Q: What does r²SCAN, with HSE06's ε∞ give for orthorhombic gadolinium tungstate (Pbcn)?
A: The highest vibration at Γ, with the longitudinal shift is 1013 cm⁻¹ and the width of negative permittivity between 770 and 1250 cm⁻¹ is 106.6 cm⁻¹.

Task: estimate the r²SCAN+U, with HSE06's ε∞ result for monoclinic CoCu$_{2}$O$_{5}$Si (C2/m).
Answer: highest vibration at Γ, with the longitudinal shift 1015 cm⁻¹ and static birefringence 0.263

Task: estimate the r²SCAN+U, with HSE06's ε∞ result for orthorhombic Fe$_{2}$O$_{5}$Sr$_{3}$ (Immm).
Answer: highest vibration at Γ, with the longitudinal shift 651 cm⁻¹ and static birefringence 0.247

Task: estimate the r²SCAN+U, with HSE06's ε∞ result for triclinic NbO$_{6}$V$_{2}$ (P1).
Answer: highest vibration at Γ, with the longitudinal shift 910 cm⁻¹ and largest principal refractive index 2.38

Q: What does r²SCAN+U, with HSE06's ε∞ give for orthorhombic Mg$_{2}$MnO$_{5}$Ti (Ima2)?
A: The highest vibration at Γ, with the longitudinal shift is 804 cm⁻¹ and the largest principal refractive index is 1.99.

Q: What does r²SCAN+U, with HSE06's ε∞ give for triclinic MgO$_{3}$V (P$\bar{1}$)?
A: The highest vibration at Γ, with the longitudinal shift is 875 cm⁻¹.

Task: estimate the r²SCAN, with PBEsol+U's ε∞ result for tetragonal Mg$_{3}$MnTe$_{4}$ (P$\bar{4}$m2).
Answer: highest vibration at Γ, with the longitudinal shift 288 cm⁻¹

Task: estimate the r²SCAN+U, with HSE06's ε∞ result for CaIrO3-type ferric oxide.
Answer: highest vibration at Γ, with the longitudinal shift 663 cm⁻¹ and largest principal refractive index 2.81

Task: estimate the r²SCAN, with HSE06's ε∞ result for monoclinic Ba$_{2}$LaO$_{6}$Ru (C2/m).
Answer: highest vibration at Γ, with the longitudinal shift 741 cm⁻¹ and static birefringence 0.407

Q: What does r²SCAN, with HSE06's ε∞ give for orthorhombic Gd$_{2}$O$_{4}$Sr (Pnma)?
A: The highest vibration at Γ, with the longitudinal shift is 612 cm⁻¹.

Task: estimate the r²SCAN+U, with HSE06's ε∞ result for monoclinic LuO$_{4}$W (P2/c).
Answer: highest vibration at Γ, with the longitudinal shift 828 cm⁻¹ and static birefringence 1.29

Task: estimate the r²SCAN, with HSE06's ε∞ result for AgZn(SeO4)2 (C2/m).
Answer: highest vibration at Γ, with the longitudinal shift 949 cm⁻¹ and static birefringence 1.04

Task: estimate the r²SCAN, with HSE06's ε∞ result for Mg2In3CrS8 (R-3m).
Answer: highest vibration at Γ, with the longitudinal shift 396 cm⁻¹ and largest principal refractive index 2.45

Task: estimate the r²SCAN+U, with HSE06's ε∞ result for orthorhombic Fe$_{4}$O$_{5}$ (Cmcm).
Answer: highest vibration at Γ, with the longitudinal shift 627 cm⁻¹ and largest principal refractive index 2.76

Q: What does r²SCAN+U, with HSE06's ε∞ give for double perovskite strontium copper tellurate?
A: The highest vibration at Γ, with the longitudinal shift is 754 cm⁻¹ and the static birefringence is 0.196.

Task: estimate the r²SCAN, with HSE06's ε∞ result for trigonal CrO$_{6}$ScTe (P$\bar{3}$1c).
Answer: highest vibration at Γ, with the longitudinal shift 768 cm⁻¹ and static birefringence 0.105

Q: What does r²SCAN+U, with HSE06's ε∞ give for gamma-lithium iron(III) oxide?
A: The highest vibration at Γ, with the longitudinal shift is 704 cm⁻¹ and the static birefringence is 1.992.

Q: What does r²SCAN+U, with HSE06's ε∞ give for inverse spinel nickel gallate (Imma)?
A: The highest vibration at Γ, with the longitudinal shift is 728 cm⁻¹ and the static birefringence is 0.22.

Task: estimate the r²SCAN+U, with HSE06's ε∞ result for Ba2MnTiO5 (Ima2).
Answer: highest vibration at Γ, with the longitudinal shift 738 cm⁻¹ and largest principal refractive index 2.23

Q: What does r²SCAN+U, with HSE06's ε∞ give for GaMoO4 (I41md)?
A: The highest vibration at Γ, with the longitudinal shift is 842 cm⁻¹.

Q: What does r²SCAN+U, with HSE06's ε∞ give for orthorhombic In$_{2}$O$_{5}$V (Pnma)?
A: The highest vibration at Γ, with the longitudinal shift is 840 cm⁻¹.

Q: What does r²SCAN+U, with HSE06's ε∞ give for tetragonal Ba$_{2}$Cu$_{3}$O$_{6}$Y?
A: The highest vibration at Γ, with the longitudinal shift is 669 cm⁻¹ and the static birefringence is 0.0578.

Q: What does r²SCAN+U+rVV10, with HSE06's ε∞ give for Gd2Mo3O12 (C2/c)?
A: The highest vibration at Γ, with the longitudinal shift is 965 cm⁻¹ and the total width of the hyperbolic ranges is 471 cm⁻¹.

Q: What does r²SCAN+U, with HSE06's ε∞ give for melilite CoO$_{7}$Si$_{2}$Sr$_{2}$?
A: The highest vibration at Γ, with the longitudinal shift is 1070 cm⁻¹.